We ran DFT-PBE on Ba2SrPbO (barium strontium lead oxide) [P4/mmm] and found that its calculated band gap is 0.00 eV. When the Au-In-Sn compound Au3InSn4 [P-3m1] (-1.5% (11-20) biaxial strain) is calculated with PET-MAD-S 1.6 (machine-learned potential), the energy relative to the unstrained cell is 1.936 meV/atom and the mean in-plane stress, positive in tension is -0.878 GPa.